DFT results

gas-phase ion-pair formation e⁻ + Si(NEt2)(OMe)2 → Si(NEt2)(OMe)⁺ + OCH3⁻ + e⁻ | r2SCAN-D4//ωB97X-D3(BJ) (remark: not checked against measurements) | thermochemical threshold E_th(0 K): 8.97 eV
dissociative electron capture by gaseous TiOF to give TiO⁻ and atomic fluorine | B2GP-PLYP-D3(BJ)//ωB97X-D3(BJ) (remark: not checked against measurements) | thermochemical threshold E_th(0 K): 4.70 eV